Relaxed structures from a DFT study of these cases:
- a 2-atom Zn cluster on bare β-Si3N4(0001)
- a single Zn adatom on bare β-Si3N4(0001)
- a 3-atom Zn cluster on bare β-Si3N4(0001)
- a 4-atom Zn cluster on bare β-Si3N4(0001)
- a 5-atom Zn cluster on bare β-Si3N4(0001)
- a 6-atom Zn cluster on bare β-Si3N4(0001)

They can include metastable forms and reference structures, such as a clean host or a free molecule. Learned potentials proposed many of the starting structures, and made any amorphous part.

A slab (H18N60Si45Zn, net moment 2 μB), relaxed in rev-vdW-DF2 with the first 60 atoms held:
124
Lattice="13.1581 0 0 -6.5791 11.3953 0 0 0 25.8" pbc="T T F"
H 10.907 0.976 2
H 6.859 1.36 2
H 1.971 1.461 2
H 4.328 4.775 2
H 0.28 5.159 2
H 8.55 5.26 2
H -2.251 8.573 2
H 6.859 8.957 2
H 1.971 9.058 2
H 4.547 1.866 2.36
H -0.658 2.726 2.36
H 9.269 3.005 2.36
H -2.032 5.664 2.36
H 5.922 6.525 2.36
H 2.69 6.803 2.36
H 4.547 9.463 2.36
H -0.657 10.323 2.36
H -3.889 10.601 2.36
N 8.772 0 3.197
Si 10.487 0.212 3.197
Si 7.731 1.379 3.197
Si 1.52 2.207 3.197
N -0.204 2.392 3.197
N 4.609 2.426 3.197
N 8.752 2.779 3.197
N 2.193 3.798 3.197
Si 3.908 4.011 3.197
Si 1.152 5.177 3.197
Si 8.099 6.006 3.197
N -1.97 6.225 3.197
N 6.376 6.19 3.197
N 2.173 6.577 3.197
N -4.386 7.597 3.197
Si -2.672 7.809 3.197
Si 7.731 8.975 3.197
Si 1.52 9.804 3.197
N -0.204 9.989 3.197
N 4.609 10.023 3.197
N -4.406 10.375 3.197
N 4.386 0 4.649
N 10.985 1.02 4.649
N 1.97 1.372 4.649
N 6.782 1.406 4.649
Si 5.059 1.591 4.649
Si -1.152 2.42 4.649
Si 9.251 3.586 4.649
N -2.193 3.798 4.649
N 4.406 4.818 4.649
N 0.203 5.205 4.649
N 8.549 5.171 4.649
Si -1.52 5.39 4.649
Si 5.427 6.218 4.649
Si 2.672 7.384 4.649
N 4.386 7.597 4.649
N -2.173 8.617 4.649
N 1.97 8.969 4.649
N 6.782 9.003 4.649
Si 5.059 9.188 4.649
Si -1.152 10.017 4.649
Si -3.908 11.183 4.649
N 8.753 0.006 6.125
Si 10.476 0.196 6.061
Si 7.728 1.416 6.092
Si 1.516 2.205 6.114
N -0.223 2.349 6.122
N 4.661 2.417 6.128
N 8.738 2.824 6.13
N 2.208 3.804 6.109
Si 3.931 3.992 6.091
Si 1.172 5.191 6.081
Si 8.065 5.989 6.093
N 6.336 6.149 6.131
N -1.919 6.212 6.13
N 2.146 6.634 6.132
N 8.769 7.575 6.118
Si -2.669 7.78 6.082
Si 7.738 8.98 6.111
Si 1.483 9.808 6.082
N -0.242 9.944 6.136
N 4.641 10.025 6.124
N -4.424 10.403 6.118
N 10.825 1.086 7.516
N 6.785 1.315 7.571
N 2.076 1.461 7.559
Si -1.14 2.386 7.636
N 4.308 4.858 7.57
N 0.242 5.073 7.557
N 8.614 5.212 7.572
N -2.293 8.632 7.566
N 6.8 8.858 7.552
N 2.059 9.078 7.574
Si 5.109 9.179 7.62
Si -3.952 11.205 7.633
Si 5.035 1.579 7.668
Si 9.27 3.588 7.664
N -2.16 3.783 7.659
Si -1.478 5.381 7.657
Si 5.415 6.221 7.671
Si 2.649 7.416 7.663
N 4.368 7.624 7.668
Si -1.195 9.987 7.659
N -2.223 11.372 7.659
Si 10.37 0.046 8.767
Si 7.898 1.458 8.845
Si 3.842 3.804 8.835
Si 1.371 5.283 8.816
Si 7.944 6.144 8.84
Si -2.695 7.545 8.817
Si 1.289 9.907 8.843
N -0.195 1.987 9.016
N 4.873 10.225 9.015
N -4.737 10.509 9.002
Si 1.52 2.15 9.108
N 4.633 2.418 9.078
N 8.802 2.77 9.081
N -1.856 6.197 9.083
N 6.35 6.18 9.079
N 2.103 6.695 9.084
Si 7.691 8.973 9.098
N -0.295 9.94 9.097
Zn -6.558 11.381 9.173
N 2.168 3.839 9.284
N -4.344 7.571 9.288
N 2.153 11.362 9.309

A slab (H18N60Si45Zn2), relaxed in r2SCAN+rVV10 with the first 60 atoms held:
125
Lattice="13.1581 0 0 -6.5791 11.3953 0 0 0 25.8" pbc="T T F"
H 10.907 0.976 2
H 6.859 1.36 2
H 1.971 1.461 2
H 4.328 4.775 2
H 0.28 5.159 2
H 8.55 5.26 2
H -2.251 8.573 2
H 6.859 8.957 2
H 1.971 9.058 2
H 4.547 1.866 2.36
H -0.658 2.726 2.36
H 9.269 3.005 2.36
H -2.032 5.664 2.36
H 5.922 6.525 2.36
H 2.69 6.803 2.36
H 4.547 9.463 2.36
H -0.657 10.323 2.36
H -3.889 10.601 2.36
N 8.772 0 3.197
Si 10.487 0.212 3.197
Si 7.731 1.379 3.197
Si 1.52 2.207 3.197
N -0.204 2.392 3.197
N 4.609 2.426 3.197
N 8.752 2.779 3.197
N 2.193 3.798 3.197
Si 3.908 4.011 3.197
Si 1.152 5.177 3.197
Si 8.099 6.006 3.197
N -1.97 6.225 3.197
N 6.376 6.19 3.197
N 2.173 6.577 3.197
N -4.386 7.597 3.197
Si -2.672 7.809 3.197
Si 7.731 8.975 3.197
Si 1.52 9.804 3.197
N -0.204 9.989 3.197
N 4.609 10.023 3.197
N -4.406 10.375 3.197
N 4.386 0 4.649
N 10.985 1.02 4.649
N 1.97 1.372 4.649
N 6.782 1.406 4.649
Si 5.059 1.591 4.649
Si -1.152 2.42 4.649
Si 9.251 3.586 4.649
N -2.193 3.798 4.649
N 4.406 4.818 4.649
N 0.203 5.205 4.649
N 8.549 5.171 4.649
Si -1.52 5.39 4.649
Si 5.427 6.218 4.649
Si 2.672 7.384 4.649
N 4.386 7.597 4.649
N -2.173 8.617 4.649
N 1.97 8.969 4.649
N 6.782 9.003 4.649
Si 5.059 9.188 4.649
Si -1.152 10.017 4.649
Si -3.908 11.183 4.649
Si 8.079 6.032 6.04
N 8.771 0.009 6.121
Si 10.498 0.199 6.079
Si 7.726 1.411 6.111
Si 1.485 2.227 6.064
N -0.242 2.384 6.111
N 4.606 2.411 6.079
N 8.724 2.837 6.135
N 2.189 3.821 6.131
Si 3.922 3.998 6.117
Si 1.16 5.219 6.088
N -1.916 6.2 6.128
N 6.359 6.174 6.11
N 2.167 6.634 6.127
N -4.377 7.616 6.122
Si -2.638 7.77 6.073
Si 7.744 9.01 6.072
Si 1.505 9.811 6.072
N -0.217 9.942 6.101
N 4.663 10.02 6.12
N -4.439 10.422 6.108
N 10.887 1.066 7.549
N 6.76 1.348 7.534
N 2.013 1.443 7.506
Si 5.013 1.51 7.51
N 8.684 5.315 7.493
N -2.215 8.607 7.541
N -2.212 11.323 7.498
Si 9.192 3.644 7.649
N 4.431 4.748 7.599
N 0.246 5.131 7.576
Si 5.41 6.184 7.618
N 4.41 7.591 7.624
N 6.837 8.925 7.575
N 2.027 9.063 7.565
Si 5.087 9.188 7.649
Si -1.153 9.99 7.602
Si -3.925 11.232 7.608
Si -1.152 2.417 7.653
N 10.927 3.784 7.679
Si -1.491 5.361 7.67
Si 2.672 7.424 7.66
Si 8.046 6.292 8.695
Si 1.417 2.403 8.78
Si 1.443 5.232 8.81
Si -2.639 7.603 8.818
Si -5.172 9.144 8.802
Si 1.349 10.045 8.783
Si 3.841 11.39 8.772
N 4.378 2.174 8.927
N -0.176 2.399 9.015
N 8.303 3.097 9.03
N 6.463 6.119 8.993
N 2.185 6.633 9.046
N -0.247 10.032 9.03
N 4.641 10.024 9.033
Si 7.644 1.523 9.075
Si 4.127 3.847 9.13
N -1.958 6.181 9.075
N -4.369 10.499 9.061
N 8.77 0.097 9.225
N 2.276 3.808 9.299
N -4.324 7.693 9.274
Zn 6.522 4.135 9.583
Zn 5.629 1.395 10.189

A slab (H18N60Si45Zn2, net moment 2 μB), relaxed in r2SCAN+rVV10 with the first 60 atoms held:
125
Lattice="13.1581 0 0 -6.5791 11.3953 0 0 0 25.8" pbc="T T F"
H 10.907 0.976 2
H 6.859 1.36 2
H 1.971 1.461 2
H 4.328 4.775 2
H 0.28 5.159 2
H 8.55 5.26 2
H -2.251 8.573 2
H 6.859 8.957 2
H 1.971 9.058 2
H 4.547 1.866 2.36
H -0.658 2.726 2.36
H 9.269 3.005 2.36
H -2.032 5.664 2.36
H 5.922 6.525 2.36
H 2.69 6.803 2.36
H 4.547 9.463 2.36
H -0.657 10.323 2.36
H -3.889 10.601 2.36
N 8.772 0 3.197
Si 10.487 0.212 3.197
Si 7.731 1.379 3.197
Si 1.52 2.207 3.197
N -0.204 2.392 3.197
N 4.609 2.426 3.197
N 8.752 2.779 3.197
N 2.193 3.798 3.197
Si 3.908 4.011 3.197
Si 1.152 5.177 3.197
Si 8.099 6.006 3.197
N -1.97 6.225 3.197
N 6.376 6.19 3.197
N 2.173 6.577 3.197
N -4.386 7.597 3.197
Si -2.672 7.809 3.197
Si 7.731 8.975 3.197
Si 1.52 9.804 3.197
N -0.204 9.989 3.197
N 4.609 10.023 3.197
N -4.406 10.375 3.197
N 4.386 0 4.649
N 10.985 1.02 4.649
N 1.97 1.372 4.649
N 6.782 1.406 4.649
Si 5.059 1.591 4.649
Si -1.152 2.42 4.649
Si 9.251 3.586 4.649
N -2.193 3.798 4.649
N 4.406 4.818 4.649
N 0.203 5.205 4.649
N 8.549 5.171 4.649
Si -1.52 5.39 4.649
Si 5.427 6.218 4.649
Si 2.672 7.384 4.649
N 4.386 7.597 4.649
N -2.173 8.617 4.649
N 1.97 8.969 4.649
N 6.782 9.003 4.649
Si 5.059 9.188 4.649
Si -1.152 10.017 4.649
Si -3.908 11.183 4.649
Si 10.486 0.184 6.067
Si 7.738 1.383 6.097
Si 1.489 2.22 6.067
N -0.239 2.359 6.119
N 4.637 2.424 6.108
N 8.735 2.806 6.107
N 2.176 3.811 6.109
Si 3.906 3.993 6.09
Si 1.157 5.21 6.077
Si 8.104 6.016 6.093
N -1.929 6.211 6.118
N 6.374 6.172 6.094
N 2.163 6.622 6.119
N -4.365 7.606 6.107
Si -2.642 7.789 6.077
Si 7.759 8.995 6.064
Si 1.484 9.796 6.074
N -0.238 9.952 6.117
N 4.66 10.014 6.118
N -4.425 10.426 6.118
N 2.191 11.376 6.104
N 10.868 1.035 7.542
N 6.799 1.264 7.526
N 2.045 1.468 7.538
N 4.302 4.865 7.52
N 8.601 5.245 7.545
Si 5.419 6.194 7.541
N -2.254 8.656 7.545
N 6.826 8.883 7.535
N 2.035 9.018 7.546
N 4.371 0.032 7.645
Si 5.097 1.598 7.609
Si -1.19 2.39 7.638
Si 9.213 3.607 7.612
N 10.935 3.779 7.639
N 0.216 5.142 7.555
Si -1.53 5.372 7.648
Si 2.685 7.398 7.635
Si 5.111 9.19 7.635
Si -1.167 10.034 7.646
Si -3.922 11.229 7.638
N 4.419 7.593 7.652
Si 1.301 2.356 8.769
Si 1.366 5.234 8.792
Si -2.725 7.611 8.793
Si -5.186 9.088 8.766
Si 1.359 9.959 8.789
Si 3.879 11.342 8.772
N -0.274 2.324 9.041
N 4.903 2.644 8.962
N 8.419 2.912 8.962
Si 3.908 3.998 9.033
N 6.388 5.926 8.994
N -1.978 6.214 9.033
N 2.217 6.582 9.042
N -0.223 9.968 9.035
N 4.72 10.003 9.047
N -4.455 10.482 9.042
Si 7.695 1.372 9.052
Zn 6.604 3.735 9.052
Si 8.125 5.988 9.063
N 2.156 3.766 9.234
N -4.392 7.651 9.246
N 2.238 11.371 9.235
Zn 4.772 5.793 10.228

A slab (H18N60Si45Zn2), relaxed in r2SCAN+rVV10 with the first 60 atoms held:
125
Lattice="13.1581 0 0 -6.5791 11.3953 0 0 0 25.8" pbc="T T F"
H 10.907 0.976 2
H 6.859 1.36 2
H 1.971 1.461 2
H 4.328 4.775 2
H 0.28 5.159 2
H 8.55 5.26 2
H -2.251 8.573 2
H 6.859 8.957 2
H 1.971 9.058 2
H 4.547 1.866 2.36
H -0.658 2.726 2.36
H 9.269 3.005 2.36
H -2.032 5.664 2.36
H 5.922 6.525 2.36
H 2.69 6.803 2.36
H 4.547 9.463 2.36
H -0.657 10.323 2.36
H -3.889 10.601 2.36
N 8.772 0 3.197
Si 10.487 0.212 3.197
Si 7.731 1.379 3.197
Si 1.52 2.207 3.197
N -0.204 2.392 3.197
N 4.609 2.426 3.197
N 8.752 2.779 3.197
N 2.193 3.798 3.197
Si 3.908 4.011 3.197
Si 1.152 5.177 3.197
Si 8.099 6.006 3.197
N -1.97 6.225 3.197
N 6.376 6.19 3.197
N 2.173 6.577 3.197
N -4.386 7.597 3.197
Si -2.672 7.809 3.197
Si 7.731 8.975 3.197
Si 1.52 9.804 3.197
N -0.204 9.989 3.197
N 4.609 10.023 3.197
N -4.406 10.375 3.197
N 4.386 0 4.649
N 10.985 1.02 4.649
N 1.97 1.372 4.649
N 6.782 1.406 4.649
Si 5.059 1.591 4.649
Si -1.152 2.42 4.649
Si 9.251 3.586 4.649
N -2.193 3.798 4.649
N 4.406 4.818 4.649
N 0.203 5.205 4.649
N 8.549 5.171 4.649
Si -1.52 5.39 4.649
Si 5.427 6.218 4.649
Si 2.672 7.384 4.649
N 4.386 7.597 4.649
N -2.173 8.617 4.649
N 1.97 8.969 4.649
N 6.782 9.003 4.649
Si 5.059 9.188 4.649
Si -1.152 10.017 4.649
Si -3.908 11.183 4.649
Si 10.473 0.184 6.039
Si 7.748 1.426 6.072
Si 1.494 2.186 6.112
N -0.239 2.338 6.134
N 4.657 2.439 6.1
N 8.745 2.836 6.127
N 2.185 3.792 6.12
Si 3.908 3.994 6.072
Si 1.158 5.193 6.078
Si 8.058 5.993 6.088
N -1.944 6.197 6.11
N 6.329 6.157 6.127
N 2.148 6.624 6.12
N 8.754 7.583 6.131
Si -2.672 7.77 6.063
Si 7.736 8.996 6.117
Si 1.484 9.798 6.071
N -0.225 9.935 6.108
N 4.63 10.018 6.109
N -4.392 10.382 6.08
N 2.172 11.393 6.114
N 4.459 0.021 7.499
N 10.792 1.068 7.49
N 2.035 1.381 7.538
N 6.811 1.374 7.539
N 0.212 5.095 7.548
N -2.253 8.619 7.505
Si -3.809 11.185 7.512
Si 5.082 1.606 7.603
Si -1.174 2.344 7.645
N 4.291 4.825 7.562
N 8.59 5.242 7.575
Si 2.657 7.406 7.648
N 4.377 7.621 7.623
N 2.012 9.053 7.574
N 6.827 9.06 7.598
Si 5.093 9.19 7.615
Si -1.185 9.978 7.607
Si 9.261 3.624 7.668
N -2.163 3.775 7.674
Si -1.517 5.391 7.651
Si 5.39 6.199 7.658
Si 10.265 0.029 8.694
Si 7.891 1.509 8.816
Si 3.785 3.744 8.78
Si 1.373 5.223 8.771
Si 7.904 6.227 8.807
Si -2.79 7.622 8.777
Si 1.247 9.941 8.799
N -4.075 10.29 8.92
N -0.257 1.85 9.025
N 4.605 2.379 9.026
N -1.989 6.247 9.014
N 6.32 6.17 9.044
N 2.155 6.599 9.031
N 4.629 10.142 8.99
Si 1.437 2.058 9.076
N 8.784 2.808 9.072
Si 7.762 9.237 9.12
N -0.326 9.954 9.059
N 2.112 3.745 9.232
N 8.659 0.005 9.273
N 8.721 7.66 9.296
Zn 6.309 11.182 9.581
Zn 2.442 0.322 10.216

A slab (H18N60Si45Zn2, net moment 2 μB), relaxed in PBEsol with the first 60 atoms held:
125
Lattice="13.1581 0 0 -6.5791 11.3953 0 0 0 25.8" pbc="T T F"
H 10.907 0.976 2
H 6.859 1.36 2
H 1.971 1.461 2
H 4.328 4.775 2
H 0.28 5.159 2
H 8.55 5.26 2
H -2.251 8.573 2
H 6.859 8.957 2
H 1.971 9.058 2
H 4.547 1.866 2.36
H -0.658 2.726 2.36
H 9.269 3.005 2.36
H -2.032 5.664 2.36
H 5.922 6.525 2.36
H 2.69 6.803 2.36
H 4.547 9.463 2.36
H -0.657 10.323 2.36
H -3.889 10.601 2.36
N 8.772 0 3.197
Si 10.487 0.212 3.197
Si 7.731 1.379 3.197
Si 1.52 2.207 3.197
N -0.204 2.392 3.197
N 4.609 2.426 3.197
N 8.752 2.779 3.197
N 2.193 3.798 3.197
Si 3.908 4.011 3.197
Si 1.152 5.177 3.197
Si 8.099 6.006 3.197
N -1.97 6.225 3.197
N 6.376 6.19 3.197
N 2.173 6.577 3.197
N -4.386 7.597 3.197
Si -2.672 7.809 3.197
Si 7.731 8.975 3.197
Si 1.52 9.804 3.197
N -0.204 9.989 3.197
N 4.609 10.023 3.197
N -4.406 10.375 3.197
N 4.386 0 4.649
N 10.985 1.02 4.649
N 1.97 1.372 4.649
N 6.782 1.406 4.649
Si 5.059 1.591 4.649
Si -1.152 2.42 4.649
Si 9.251 3.586 4.649
N -2.193 3.798 4.649
N 4.406 4.818 4.649
N 0.203 5.205 4.649
N 8.549 5.171 4.649
Si -1.52 5.39 4.649
Si 5.427 6.218 4.649
Si 2.672 7.384 4.649
N 4.386 7.597 4.649
N -2.173 8.617 4.649
N 1.97 8.969 4.649
N 6.782 9.003 4.649
Si 5.059 9.188 4.649
Si -1.152 10.017 4.649
Si -3.908 11.183 4.649
Si 10.486 0.187 6.074
Si 7.734 1.38 6.105
Si 1.492 2.219 6.073
N -0.238 2.358 6.126
N 4.636 2.426 6.113
N 8.733 2.804 6.113
N 2.174 3.814 6.122
Si 3.905 3.997 6.096
Si 1.151 5.211 6.086
Si 8.11 6.015 6.1
N -1.926 6.213 6.125
N 6.377 6.171 6.098
N 2.161 6.624 6.127
N -4.363 7.608 6.119
Si -2.639 7.795 6.087
Si 7.755 8.993 6.072
Si 1.487 9.791 6.084
N -0.239 9.948 6.124
N 4.66 10.014 6.125
N -4.427 10.426 6.124
N 2.191 11.373 6.115
N 10.863 1.045 7.549
N 6.793 1.252 7.535
N 2.054 1.467 7.546
N 4.298 4.87 7.529
N 6.819 8.874 7.544
Si 5.092 1.606 7.619
Si -1.184 2.394 7.648
Si 9.208 3.598 7.623
N 0.209 5.144 7.57
N 8.611 5.244 7.553
Si 5.431 6.193 7.553
Si 2.688 7.388 7.647
N -2.254 8.665 7.558
N 2.042 9.014 7.56
Si 5.103 9.196 7.647
Si -3.924 11.22 7.648
N 4.37 0.035 7.658
N 10.934 3.778 7.651
Si -1.543 5.377 7.66
N 4.422 7.592 7.67
Si -1.158 10.044 7.658
Si 1.299 2.353 8.778
Si 1.373 5.222 8.804
Si -2.737 7.614 8.805
Si -5.188 9.088 8.777
Si 1.364 9.973 8.799
Si 3.876 11.345 8.782
N 4.921 2.646 8.988
N 8.405 2.924 8.986
Si 3.914 4.004 9.049
N 6.392 5.911 9.017
Si 7.673 1.377 9.073
N -0.282 2.323 9.069
Zn 6.6 3.758 9.075
Si 8.141 5.971 9.088
N -1.999 6.204 9.061
N 2.236 6.573 9.073
N -0.224 9.985 9.065
N 4.721 10.003 9.075
N -4.456 10.489 9.07
N 2.161 3.756 9.267
N -4.401 7.651 9.282
N 2.237 11.384 9.271
Zn 4.714 5.839 10.213

A slab (H18N60Si45Zn2, net moment 2 μB), relaxed in rev-vdW-DF2 with the first 60 atoms held:
125
Lattice="13.1581 0 0 -6.5791 11.3953 0 0 0 25.8" pbc="T T F"
H 10.907 0.976 2
H 6.859 1.36 2
H 1.971 1.461 2
H 4.328 4.775 2
H 0.28 5.159 2
H 8.55 5.26 2
H -2.251 8.573 2
H 6.859 8.957 2
H 1.971 9.058 2
H 4.547 1.866 2.36
H -0.658 2.726 2.36
H 9.269 3.005 2.36
H -2.032 5.664 2.36
H 5.922 6.525 2.36
H 2.69 6.803 2.36
H 4.547 9.463 2.36
H -0.657 10.323 2.36
H -3.889 10.601 2.36
N 8.772 0 3.197
Si 10.487 0.212 3.197
Si 7.731 1.379 3.197
Si 1.52 2.207 3.197
N -0.204 2.392 3.197
N 4.609 2.426 3.197
N 8.752 2.779 3.197
N 2.193 3.798 3.197
Si 3.908 4.011 3.197
Si 1.152 5.177 3.197
Si 8.099 6.006 3.197
N -1.97 6.225 3.197
N 6.376 6.19 3.197
N 2.173 6.577 3.197
N -4.386 7.597 3.197
Si -2.672 7.809 3.197
Si 7.731 8.975 3.197
Si 1.52 9.804 3.197
N -0.204 9.989 3.197
N 4.609 10.023 3.197
N -4.406 10.375 3.197
N 4.386 0 4.649
N 10.985 1.02 4.649
N 1.97 1.372 4.649
N 6.782 1.406 4.649
Si 5.059 1.591 4.649
Si -1.152 2.42 4.649
Si 9.251 3.586 4.649
N -2.193 3.798 4.649
N 4.406 4.818 4.649
N 0.203 5.205 4.649
N 8.549 5.171 4.649
Si -1.52 5.39 4.649
Si 5.427 6.218 4.649
Si 2.672 7.384 4.649
N 4.386 7.597 4.649
N -2.173 8.617 4.649
N 1.97 8.969 4.649
N 6.782 9.003 4.649
Si 5.059 9.188 4.649
Si -1.152 10.017 4.649
Si -3.908 11.183 4.649
Si 10.487 0.187 6.081
Si 7.732 1.383 6.113
Si 1.491 2.218 6.08
N -0.24 2.357 6.132
N 4.641 2.425 6.121
N 8.733 2.807 6.119
N 2.176 3.812 6.122
Si 3.908 3.998 6.103
Si 1.153 5.21 6.09
Si 8.107 6.01 6.108
N -1.926 6.211 6.13
N 6.373 6.168 6.106
N 2.162 6.624 6.131
N -4.365 7.606 6.119
Si -2.64 7.794 6.092
Si 7.756 8.994 6.078
Si 1.486 9.793 6.089
N -0.24 9.95 6.129
N 4.661 10.013 6.131
N -4.427 10.428 6.13
N 2.19 11.375 6.116
N 4.295 4.869 7.545
N 10.865 1.036 7.563
N 6.799 1.257 7.553
N 2.048 1.471 7.559
Si 5.096 1.605 7.633
Si 9.21 3.6 7.634
N 0.212 5.145 7.576
N 8.608 5.246 7.57
Si 5.431 6.192 7.57
N -2.255 8.66 7.567
N 6.826 8.879 7.557
N 2.037 9.015 7.568
N 4.371 0.033 7.666
Si -1.186 2.389 7.659
N 10.936 3.778 7.656
Si -1.537 5.378 7.668
Si 2.685 7.392 7.654
N 4.42 7.593 7.673
Si 5.109 9.194 7.656
Si -1.16 10.037 7.668
Si -3.926 11.226 7.659
Si 1.299 2.342 8.813
Si 1.349 5.235 8.837
Si -2.719 7.624 8.838
Si -5.199 9.095 8.811
Si 1.365 9.947 8.833
Si 3.89 11.348 8.816
N 4.903 2.641 9.007
N 8.429 2.909 9.005
N 6.388 5.922 9.034
Si 7.684 1.368 9.099
N -0.286 2.323 9.086
Zn 6.608 3.75 9.122
Si 3.906 4.004 9.062
Si 8.135 5.978 9.111
N -1.984 6.206 9.076
N 2.225 6.583 9.085
N -0.228 9.974 9.079
N 4.728 9.995 9.092
N -4.455 10.495 9.086
N 2.151 3.764 9.281
N -4.393 7.656 9.295
N 2.242 11.367 9.285
Zn 4.688 5.845 10.295

A slab (H18N60Si45Zn3), relaxed in r2SCAN+rVV10 with the first 60 atoms held:
126
Lattice="13.1581 0 0 -6.5791 11.3953 0 0 0 25.8" pbc="T T F"
H 10.907 0.976 2
H 6.859 1.36 2
H 1.971 1.461 2
H 4.328 4.775 2
H 0.28 5.159 2
H 8.55 5.26 2
H -2.251 8.573 2
H 6.859 8.957 2
H 1.971 9.058 2
H 4.547 1.866 2.36
H -0.658 2.726 2.36
H 9.269 3.005 2.36
H -2.032 5.664 2.36
H 5.922 6.525 2.36
H 2.69 6.803 2.36
H 4.547 9.463 2.36
H -0.657 10.323 2.36
H -3.889 10.601 2.36
N 8.772 0 3.197
Si 10.487 0.212 3.197
Si 7.731 1.379 3.197
Si 1.52 2.207 3.197
N -0.204 2.392 3.197
N 4.609 2.426 3.197
N 8.752 2.779 3.197
N 2.193 3.798 3.197
Si 3.908 4.011 3.197
Si 1.152 5.177 3.197
Si 8.099 6.006 3.197
N -1.97 6.225 3.197
N 6.376 6.19 3.197
N 2.173 6.577 3.197
N -4.386 7.597 3.197
Si -2.672 7.809 3.197
Si 7.731 8.975 3.197
Si 1.52 9.804 3.197
N -0.204 9.989 3.197
N 4.609 10.023 3.197
N -4.406 10.375 3.197
N 4.386 0 4.649
N 10.985 1.02 4.649
N 1.97 1.372 4.649
N 6.782 1.406 4.649
Si 5.059 1.591 4.649
Si -1.152 2.42 4.649
Si 9.251 3.586 4.649
N -2.193 3.798 4.649
N 4.406 4.818 4.649
N 0.203 5.205 4.649
N 8.549 5.171 4.649
Si -1.52 5.39 4.649
Si 5.427 6.218 4.649
Si 2.672 7.384 4.649
N 4.386 7.597 4.649
N -2.173 8.617 4.649
N 1.97 8.969 4.649
N 6.782 9.003 4.649
Si 5.059 9.188 4.649
Si -1.152 10.017 4.649
Si -3.908 11.183 4.649
Si 10.503 0.181 6.073
Si 7.744 1.394 6.07
Si 1.484 2.209 6.072
N -0.237 2.354 6.115
N 4.654 2.43 6.106
N 8.728 2.815 6.106
N 2.186 3.796 6.13
Si 3.915 3.991 6.07
Si 1.158 5.201 6.102
Si 8.078 6.009 6.07
N -1.948 6.212 6.103
N 6.356 6.151 6.106
N 2.174 6.602 6.103
N -4.385 7.604 6.13
Si -2.655 7.792 6.101
Si 7.75 9.006 6.073
Si 1.496 9.798 6.101
N -0.225 9.976 6.103
N 4.658 10.012 6.115
N -4.421 10.423 6.115
N 2.199 11.391 6.13
N 6.807 1.315 7.539
N 4.314 4.843 7.539
N 8.617 5.238 7.539
N 4.362 0.033 7.566
N 10.91 1.004 7.553
N 1.992 1.444 7.552
Si 5.079 1.603 7.628
Si -1.181 2.385 7.633
Si 9.23 3.597 7.627
N 10.948 3.761 7.566
N 0.216 5.181 7.563
Si -1.533 5.331 7.566
Si 5.427 6.195 7.628
Si 2.728 7.403 7.566
N 4.426 7.601 7.566
N -2.201 8.618 7.563
N 6.833 8.947 7.553
N 1.985 8.993 7.562
Si 5.104 9.18 7.633
Si -1.196 10.057 7.566
Si -3.924 11.225 7.634
Si 7.969 1.423 8.77
Si 1.318 2.38 8.795
Si 3.826 3.783 8.77
Si 7.942 6.189 8.77
Si -5.178 9.063 8.795
Si 3.859 11.348 8.795
N -0.264 2.394 9.045
N 4.627 2.419 9.024
N 8.749 2.798 9.024
Si 1.188 5.27 9.014
N -2.043 6.154 8.962
N 6.36 6.179 9.024
N 2.27 6.55 8.962
Si -2.61 7.731 9.013
Si 1.422 9.79 9.014
N 4.637 9.97 9.045
N -0.227 10.086 8.962
N -4.374 10.425 9.045
N 2.171 3.804 9.27
N -4.371 7.612 9.269
N 2.199 11.375 9.269
Zn -0.65 6.223 10.284
Zn 1.518 7.724 10.284
Zn -0.867 8.847 10.284
